Simulation summary

The reaction Si-H + NH3 → Si-NH2 + H2 of one molecule with one Si-H bond in Si-rich hydrogenated amorphous silicon nitride (a-SiN:H, 13 at.% H, Si52N56H16 supercell) (at one 1.48 Å bond picked as typical, with the attacked Si bonded to H at 1.48, N at 1.75, N at 1.77 and Si at 2.41 Å, and the leaving H to 1 Si) was studied in r2SCAN+rVV10 (remark: barely checked against measurements; the glass is a bond-switching model; probably about 0.2 eV too low, to judge by coupled cluster on molecules), where its transition-state energy (relative to the free gas and the empty glass) equals 1.49 eV. Within r2SCAN on r2SCAN+rVV10 geometries, the reaction Ge-Se + HBr → Ge-Br + H-Se of one molecule with one Ge-Se bond in amorphous phase of GeSe2 (at one 2.44 Å bond picked for a low product, with the attacked Ge bonded to 2 Se, and the leaving Se to 2 Ge at an angle of 94° to the bond) (remark: barely checked against measurements; a learned potential made the glass; probably about 0.2 eV too low, to judge by coupled cluster on molecules; leaves out any barrier to the bond's final parting) is found to have a transition-state energy (relative to the free gas and the empty glass) of 0.58 eV and an activation barrier (from the molecule's lowest state beside the bond) of 0.37 eV. The reaction Si-H + HBr → Si-Br + H2 of one molecule with one Si-H bond in hydrogenated amorphous silicon carbide (a-SiC:H, 42 at.% H, Si40C44H60 cell) (lowest found in a search over such bonds) was studied in r2SCAN on r2SCAN+rVV10 geometries (remark: barely checked against measurements; the glass is a bond-switching model; probably about 0.2 eV too low, to judge by coupled cluster on molecules), where its transition-state energy (relative to the free gas and the empty glass) equals 0.78 eV. The reaction Si-O + HBr → Si-Br + H-O of one molecule with one Si-O bond in a-SiOC (9 at.% C, H-free, Si42C10O64 supercell) (lowest found in a search over such bonds) was studied in r2SCAN+rVV10 (remark: barely checked against measurements; the glass is a bond-switching model; probably about 0.2 eV too low, to judge by coupled cluster on molecules), where its transition-state energy (relative to the free gas and the empty glass) equals -0.02 eV. Within rev-vdW-DF2 on r2SCAN+rVV10 geometries, the reaction Si-O + HBr → Si-Br + H-O of one molecule with one Si-O bond in amorphous SiOCN with 11 at.% H (Si40O40N18C10H14 model) (mean over 3 typical bonds) (remark: barely checked against measurements; the glass is a bond-switching model; probably about 0.2 eV too low, to judge by coupled cluster on molecules; many such bonds gave no path; at some sites the attacked bond doesn't fully break; at some sites the search may have missed a lower form; at some sites a higher saddle may lie on the way) is found to have a transition-state energy (relative to the free gas and the empty glass) of 2.08 eV and an activation barrier (from the molecule's lowest state beside the bond) of 2.06 eV. The reaction La-O + H2 → La-H + H-O of one molecule with one La-O bond in amorphous LaAlO3 (at one 2.79 Å bond picked for a low transition state, with the attacked La bonded to 6 O, and the leaving O to 4 La at angles of 87°, 127° and 130° to the bond) was studied in rev-vdW-DF2 on r2SCAN+rVV10 geometries (remark: barely checked against measurements; a learned potential made the glass; probably about 0.2 eV too low, to judge by coupled cluster on molecules; the search is unsure in glasses with a metal; the attacked bond doesn't fully break), where its transition-state energy (relative to the free gas and the empty glass) equals 0.36 eV and its activation barrier (from the molecule's lowest state beside the bond) equals 0.33 eV. Within PBE0-D3(BJ) on r2SCAN+rVV10 geometries, the reaction La-O + NH3 → La-NH2 + H-O of one molecule with one La-O bond in amorphous phase of La2O3 (mean over 3 typical bonds) (remark: barely checked against measurements; a learned potential made the glass; probably about 0.2 eV too low, to judge by coupled cluster on molecules; the search is unsure in glasses with a metal; at some sites the attacked bond doesn't fully break; at some sites a higher saddle may lie on the way; at some sites it includes a lasting rearrangement of the glass) is found to have a transition-state energy (relative to the free gas and the empty glass) of 0.94 eV. The reaction B-N + HBr → B-Br + H-N of one molecule with one B-N bond in amorphous SiBCN with 8 at.% H (Si28B24N54C8H10 model) (mean over 2 typical bonds) was studied in rev-vdW-DF2 on r2SCAN+rVV10 geometries (remark: barely checked against measurements; the glass is a bond-switching model; this glass's gap and easiest reactions may be those of defects; probably about 0.2 eV too low, to judge by coupled cluster on molecules; many such bonds gave no path; the molecule may have easier ways to react; at some sites the attacked bond doesn't fully break), where its transition-state energy (relative to the free gas and the empty glass) equals 2.22 eV and its activation barrier (from the molecule's lowest state beside the bond) equals 1.56 eV.